Computed values

r²SCAN gives ScZr2MgN in #123 a lattice parameter along the a axis of 4.521 Å, a cell length c of 4.482 Å, a ρ_calc of 4.816 g/cm³, a nearest-neighbor distance averaged over all atoms of 2.437 Å, a shortest bond length from Mg to its first coordination sphere of 3.183 Å and a d_max from Mg to its first coordination shell of 3.197 Å.

PET-OMAD-S (machine-learned potential) predicts that AuIn2 in #225 has a Voigt–Reuss–Hill shear modulus of 15.24 GPa, a Young's modulus E in the Hill approximation of 42.53 GPa, an elastic stiffness constant C11 of 85.28 GPa, an elastic stiffness constant C12 of 58.81 GPa, an elastic stiffness constant C44 of 16.74 GPa and a Voigt-Reuss-Hill Poisson ratio ν_VRH of 0.395.

r2SCAN+D3(BJ) gives chalcopyrite silver aluminum sulfide (remark: doubtful: it includes the strain energy of another functional's geometry) an E_form of -0.95 eV atom⁻¹.

r²SCAN gives CsBiS2 in #160 a bulk modulus B_0 of 40 GPa.

GGA-PBEsol gives MgGa2O3Se in #1 a static k value of 9.0.

TPSS gives FePtAl2 in P4/mmm (remark: doubtful: it includes the strain energy of another functional's geometry) an E_form of -0.71 eV atom⁻¹.

optB86b-vdW predicts that Mg4SnSiO8 in F-43m has a m_e* of 0.34 m_e.

r2SCAN+D3(BJ) gives ordered W0.5Mo0.5Se2 in #8 a lattice parameter along the a axis of 13.17 Å, a unit-cell edge length b of 3.302 Å, a cell length c of 5.721 Å, a ρ_calc of 8.034 g/cm³, a nearest-neighbor distance averaged over all atoms of 2.524 Å and a mean separation ⟨d⟩ between selenium and its 3 closest neighbors of 2.527 Å.

GGA-PBEsol gives Ba3Ca2As4 in #12 a V/N of 31.3 Å³ per atom.

r²SCAN gives CsLiPdH2 in #107 a m_e* of 0.36 m_e.

r2SCANh predicts that Cd3Zn3SeTe5 in #156 (+3% [0001] uniaxial strain, lateral dimensions fixed) has a calculated band gap of 1.14 eV.

HSE03 gives V4InZnC2 in #187 a V/N of 12.4 Å³ per atom.

r²SCAN predicts that CdSbO2Cl in #11 has a V/N of 18.2 Å³ per atom.

r2SCAN+rVV10 predicts that ZnPbAs2 in R3m (remark: doubtful: it includes the strain energy of another functional's geometry) has an E_form of -0.07 eV atom⁻¹.

PET-OMat-S (machine-learned potential) predicts that InMnGaF6 in P312 has a V/N of 17.3 Å³ per atom.

HSE gives FeRhSi2 in #123 (fixed FeCoSi2 cell) an electronic density of states near the Fermi level (within about 0.2 eV) of 0.220 states/eV per atom, a spin polarisation in the vicinity of the Fermi level of 45.62 % and a highest spin moment of any atom of 1.384 μ_B.

HSE06+D3(BJ) predicts that ZrVS4 in #8 has a total magnetic moment per atom of 0.17 μB per atom.

r²SCAN predicts that Rb2TaNbO6 in #44 has a lowest zone-center optical phonon frequency (negative if imaginary) of 65.64 cm^-1, an average ε_∞ of 4.737 and a mean long-wavelength refractive index of 2.176.

MS-B86bl predicts that Co2SnGe2 in #164 has a V/N of 15.1 Å³ per atom.

PET-OMat-S (machine-learned potential) predicts that GaAl2AsSb2 in #156 has an E_form of -0.20 eV atom⁻¹.

PBEsol+SOC gives NiSe (nickel selenide) in #225 an electronic density of states near the Fermi level (within about 0.4 eV) of 0.758 states/eV per atom.

GGA-PBEsol predicts that BaIn2 in P63/mmc (remark: doubtful) has an electronic density of states near the Fermi level (within about 0.4 eV) of 0.168 states/eV per atom.

HSE12+SOC predicts that Cd3Zn2Se2Te3 in Imm2 (-2% biaxial strain in the (010) plane) has a calculated band gap of 1.51 eV.

HSE06+D3(BJ) predicts that ZrSn2S2Se4 in #156 has an elastic stiffness constant C13 of 15.29 GPa, an elastic stiffness constant C33 of 45.45 GPa, an elastic stiffness constant C44 of 13.74 GPa and a Voigt-Reuss-Hill Poisson ratio ν_VRH of 0.238.